Task: estimate the PBEsol (partly with r²SCAN force constants) + T-matrix and Boltzmann transport result for Cd on Si's site in 4H-SiC (space group P63mc) (4H polytype, hexagonal (h) Si site, charge -2, no free-carrier scattering, averaged over directions) (remark: the same calculation in r2SCAN missed its lab check on dopants that give free carriers; the defect's scattering is probably a little low; from a small supercell, whose images affect the defect strongly).
Answer: defect concentration for a 10% reduction in lattice thermal conductivity at 300 K 9.6e+17 per cm³ and defect concentration for a 50% reduction in lattice thermal conductivity at 300 K 3.9e+19 per cm³